First-principles data

## melt-quenched amorphous InGaZnO4 (quench rate 270 K/ps), O atom (bonded to 3 Ga; 3.04 Å from the defect) at interstitial H (charge -1; as H on metal; nearest metals Zn at 1.6 Å, In at 2.1 Å, Ga at 2.3 Å, Ga at 2.9 Å and Ga at 3.0 Å)
LAK on r²SCAN geometries results
remark: such values missed their lab check; a learned potential made the glass; usually not the lowest form at this charge
¹⁷O quadrupole coupling constant (C_Q): 4.64 MHz

## silicon (100)-(2×1) with a single chlorine on each dimer atom, etch step (*Si)2SiCl2 + HCl(g) → (*Si)SiCl3 + *SiH (HCl breaking the Si-Si back bond; once the site has reacted with 1 Cl2), cell area 1.18 nm²
transition-state theory on RPBE//r²SCAN+rVV10 results
remark: r2SCAN+rVV10 missed its lab check on barriers; includes the strain of a crowded layer
common logarithm of the reaction frequency per free site in s⁻¹ at 25 °C, gas supplied at 1 Torr: -31.9
common logarithm of the reaction frequency per free site in s⁻¹ at 250 °C, gas supplied at 1 Torr: -17.1
common logarithm of the reaction frequency per free site in s⁻¹ at 600 °C, gas supplied at 1 Torr: -9.2

## a bilayer of α-In2Se3-type In2S3 (fourfold side up) on α-In2Se3-type In2S3 (fourfold side down) sliding from AbBcA BaCcB to AbBcA CbAaC stacking, sites lettered from the bottom, anions in capitals
rev-vdW-DF2 results
remark: not checked against measurements; a layer's own planes slip at some shifts, so it may keep its form only by symmetry; sensitive to the choice of valence shells
interlayer binding energy: 16.74 meV/Å²
theoretical shear strength for interlayer slip: 388 MPa

## cubic Lu4Rh7Ge6 (Im-3m, #229), crystal structure from r2SCAN
r²SCAN + Boltzmann transport with a constant mean free path results
remark: this method missed its lab check; the mean Hall coefficient's sign depends on the scattering that is assumed
ordinary Hall coefficient R0 in the weak-field limit at 295 K (negative for electron-like carriers): 4.58 ×10⁻¹⁰ m³/C

## gas-phase oxidative addition Ru(CH3)Cp(CO) + SiH4 → RuH(SiH3)(CH3)Cp(CO)
ωB97M-V//ωB97X-D3(BJ) results
remark: this method missed its lab check on transition metals' reaction enthalpies; the bond is only partly broken in the product
reaction enthalpy ΔHr (298 K): -146.5 kJ mol⁻¹
molar Gibbs energy change on reaction at 100 °C and a pressure of 1 bar: -85.9 kJ mol⁻¹
molar Gibbs energy change on reaction at 200 °C and a pressure of 1 bar: -69.7 kJ mol⁻¹
molar Gibbs energy change on reaction at 300 °C and a pressure of 1 bar: -53.7 kJ mol⁻¹
molar Gibbs energy change on reaction at 400 °C and a pressure of 1 bar: -37.9 kJ mol⁻¹

## Ta(CH3O)(NH) on N-terminated ε-TaN(10-11)
rev-vdW-DF2 results
nearest-neighbour Ta_ads–N_surf distance: 2.08 Å
nearest-neighbour distance from adsorbate Ta to surface Ta: 2.79 Å
nearest-neighbour N_ads–Ta_surf distance: 2.16 Å
C–H bond length in the adsorbate: 1.10 Å
Ta–O bond length in the adsorbate: 1.89 Å
C–O bond length in the adsorbate: 1.41 Å

## bare Mo(110), bis(ethylcyclopentadienyl)ruthenium adsorbed on a full inhibitor layer of butanethiol (bound by BuSH → C4H9S* + ½ H2; 5.9 per nm²), less one molecule per cell,, 1.54 nm² cell
transition-state theory on r²SCAN+rVV10 results
remark: not checked against measurements; with estimated vibrations
activation energy for molecular desorption from the Arrhenius equation at 250 °C: 0.57 eV
log10 of the prefactor of molecular desorption in s⁻¹ at 250 °C: 18.2
log10 of the rate coefficient for molecular desorption in s⁻¹ at 150 °C: 11.4
log10 of the rate coefficient for molecular desorption in s⁻¹ at 250 °C: 12.7

## the gas-phase dissociation ZrMeCl → ZrMe + Cl
ωB97M-V//ωB97X-D3(BJ) results
remark: not checked against measurements; a ground state's spin is unsure
D_0: 5.16 eV

## Ge:HfO2 in the non-polar Pbcn phase, 37.5% Ge on cation sites, 0 GPa, Hf20Ge12O64 quasirandom supercell, single configuration
r²SCAN+rVV10 results
volume/cation: 32.20 Å³

## loss of one H atom from adsorbed CHNH2 to the surface, forming CHNH* and H*, on Si-terminated TaSi2(10-12)
rev-vdW-DF2 results
remark: not checked against measurements; the surface itself rearranges
surface reaction energy ΔE, each adsorbate in its own cell: -0.31 eV

## ionizing collision of an electron with a free WCl2(NH2) molecule producing WCl(NH2) + Cl⁺ + 2e
CCSD(T)//ωB97X-D3(BJ) results
remark: not checked against measurements; a ground state's spin is unsure
thermochemical threshold Eth(0 K): 17.44 eV

## conversion of the ring species cyclo[CH(O)CHCHCHCH]* to cyclo[CCH(O)CHCHCH]* with release of H* onto Ru(10-15)
optB88-vdW//rev-vdW-DF2 results
remark: not checked against measurements
surface reaction energy ΔE, each adsorbate in its own cell: -0.02 eV

## hexagonal LiPd (P-6m2, #187), crystal structure from r2SCAN
DFT-r2SCAN results
ballistic conductance per unit area across the (0001) plane: 0.257 ×10¹⁵ S/m²
ballistic conductance per unit area across the (10-10) plane: 0.722 ×10¹⁵ S/m²
ballistic conductance per unit area across the (11-20) plane: 0.768 ×10¹⁵ S/m²
ballistic conductance per unit area across the (10-11) plane: 0.649 ×10¹⁵ S/m²

## CHCHCHCHC_ads → CCHCHCHC_ads + H_ads on aluminum-terminated theta-phase CuAl2(001)
rev-vdW-DF2 results
remark: not checked against measurements
surface reaction energy ΔE, each adsorbate in its own cell: 0.18 eV

## amorphous 1:2:1 indium-gallium-zinc oxide, In atom (bonded to 5 O; 3.75 Å from the defect) at an O vacancy (charge +2; the missing O was bonded to 1 In and 2 Ga; nearest metals In at 1.8 Å, Ga at 1.9 Å, Ga at 2.2 Å, Ga at 3.5 Å and Zn at 3.7 Å)
LAK on r²SCAN geometries results
remark: such values missed their lab check, which had only other elements; a learned potential made the glass; includes a lasting rearrangement of the glass
QCC C_Q for In-115: -176 MHz

## cubic zinc-blende AlN with 4.17% of the cations substituted by Sc, 0 GPa, Al46Sc2N48 quasirandom supercell, single configuration
r²SCAN+rVV10 results
remark: not checked against measurements
E − Ewz: 54.3 meV per formula unit

## an isolated pair of neutral O and Ru atoms, lowest electronic state found, relative to the separate atoms
scalar-relativistic CCSD(T) results
remark: not checked against measurements
interaction energy ΔE_int at 0.3 Å: 2740.6 eV
interaction energy ΔE_int at 0.35 Å: 1860.7 eV
interaction energy ΔE_int at 0.4 Å: 1313.6 eV
interaction energy ΔE_int at 0.45 Å: 956.9 eV
interaction energy ΔE_int at 0.5 Å: 709.2 eV
interaction energy ΔE_int at 0.6 Å: 386.4 eV

## C2H6 on hydroxylated wz-ZnO(10-10) (3.0 terminal OH, 3.0 bridging OH, 3.0 H2O per nm²), intact molecule, surface coverage 0.75 nm^-2
HSE06-D3//r²SCAN+rVV10 results
remark: not checked against measurements
E_ads (negative for stable adsorption): -0.26 eV

## hydrogen interstitial (H_i) in a-In-Ga-Zn-O with In:Ga:Zn = 3:2:1, electron chemical potential at the CBM, ½H2 as the reservoir
HISS results
remark: a learned potential made the glass; not checked against measurements; some of its traps are shallow in r2SCAN, and may ionise in a larger cell
formation energy standard deviation among defect sites, charge -1: 0.43 eV

## a (110) superlattice of rock-salt MgO and BeO, 1 and 1 cation planes in turn, stress-free, space group P21
r²SCAN+rVV10 results
remark: not checked against measurements; the rock-salt cell is probably only metastable
O character of the VBM: 0.94
CBM O fraction: 0.50
CBM Be fraction: 0.34
CBM Mg fraction: 0.16

## O_i defect in amorphous Ga-Zn oxide, cation ratio Ga:Zn = 1:5, peroxo species when q = 0, r(O–Zn) = 1.90, 1.97 Å and, for the partner atom, r(O′–Zn) = 2.07, 2.08 Å
DFT-HSE06 results
remark: a learned potential made the glass; not checked against measurements, and a related check on crystals missed; the RPA puts such levels lower in energy; one site in one model
Ec − ε(0/2-): 1.11 eV

## amorphous phase of Mo36Si18N46, without spin polarization, covalent radii sum plus 0.45 Å tolerance for neighbours
DFT-r2SCAN results
remark: a learned potential made the glass
mean Mo-Mo distance: 2.93 Å
mean Mo-N distance: 2.16 Å
mean Mo-Si distance: 2.80 Å
mean N-Si distance: 1.76 Å
mean Si-Si distance: 2.61 Å

## an isolated pair of neutral Pd and Re atoms, lowest electronic state found, relative to the separate atoms
scalar-relativistic LDA results
remark: not checked against measurements
interaction energy ΔE_int at 0.4 Å: 7738.9 eV
interaction energy ΔE_int at 0.45 Å: 5348.7 eV
interaction energy ΔE_int at 0.5 Å: 3780.9 eV
interaction energy ΔE_int at 0.6 Å: 2039.0 eV
interaction energy ΔE_int at 0.7 Å: 1164.3 eV
interaction energy ΔE_int at 0.8 Å: 675.6 eV

## Cl⁻ formation from gaseous AlCl2(OSiH3) by electron-induced ion-pair dissociation, leaving AlCl(OSiH3)⁺
PBE0-D3(BJ)//ωB97X-D3(BJ) results
remark: not checked against measurements
thermochemical threshold Eth(0 K): 8.91 eV